Computed values

* Sc3AsS2 in Immm, No. 71: isotropic Eliashberg theory in r2SCAN superconducting Tc within the isotropic approximation to Eliashberg theory 0.6 K
* Cu5Ge in R32, No. 155: isotropic Eliashberg theory in r2SCAN superconducting Tc within the isotropic approximation to Eliashberg theory 0.0 K